## the reaction Mo(OH)Cl4* + H* → MoCl4* + H2O* on Si-terminated hexagonal MoSi2(10-11)
rev-vdW-DF2 results
remark: the surface itself rearranges; the saddle is only one stage's, and another may be higher; DFT didn't follow the whole path
breaking Mo-O bond distance at the TS: 2.30 Å
length of the forming O-H bond in the transition state: 1.25 Å
absolute value of the transition-state imaginary frequency, frozen slab: 1214 cm-1
net Bader charge of the adsorbate at the transition state: -1.59 e
zero-point energy correction to the forward activation energy: -0.07 eV

## surface reaction MoOF2_ads → MoF2_ads + O_ads on single-crystal Mo(321)
rev-vdW-DF2 results
breaking Mo-O bond distance at the TS: 3.17 Å
absolute value of the transition-state imaginary frequency, frozen slab: 117 cm-1
net Bader charge of the adsorbate at the transition state: -1.69 e
zero-point energy correction to the forward activation energy: -0.02 eV

## Mo(OH)Cl2* dissociation to MoCl2* + OH* on β-Mo2N(001) (Mo/N termination)
rev-vdW-DF2 results
breaking Mo-O bond distance at the TS: 3.42 Å
absolute value of the transition-state imaginary frequency, frozen slab: 106 cm-1
net Bader charge of the adsorbate at the transition state: -1.16 e
zero-point energy correction to the forward activation energy: -0.04 eV